Simulation summary

crystal  space group  system  method  result
ZnO  P42/mmc  -  SevenNet-0 (machine-learned potential)  lowest optical phonon frequency at Γ (imaginary shown as negative) 116.9 cm^-1
tetragonal Mg2GaVP4  #82  -  PBEsol  lowest optical phonon frequency at Γ (imaginary shown as negative) 76.98 cm^-1
beta-silicon nitride  -  -  PBE  lowest optical phonon frequency at Γ (imaginary shown as negative) 176.8 cm^-1
hexagonal BaAlGa  #187  -  r²SCAN  lowest optical phonon frequency at Γ (imaginary shown as negative) 88.17 cm^-1
orthorhombic ordered Si0.5Ge0.25Sn0.25  #25  -  PBE  lowest optical phonon frequency at Γ (imaginary shown as negative) 80.43 cm^-1
hexagonal AgYO2  #194  -  PBEsol  lowest optical phonon frequency at Γ (imaginary shown as negative) 30.25 cm^-1; average high-frequency dielectric constant 5.112; direction-averaged n(0) 2.261; birefringence (ne − no) -0.085
NbS2  P-3m1  -  PBE+D3(BJ)  lowest optical phonon frequency at Γ (imaginary shown as negative) 234.8 cm^-1
beta-CoGa  -  uniaxial [110] strain of -3.6%  PBE  lowest optical phonon frequency at Γ (imaginary shown as negative) 213.4 cm^-1